PBEsol run on Pd2Bi in I4/mmm finished: bulk modulus K = 134 GPa
r²SCAN run on LiYSi in P-62m finished: bulk modulus K = 64 GPa
r²SCAN run on Hf₄NiSi in P4/mcc finished: bulk modulus K = 143 GPa
r²SCAN run on Ca3MgSi2O8 in P21/c finished: bulk modulus K = 111 GPa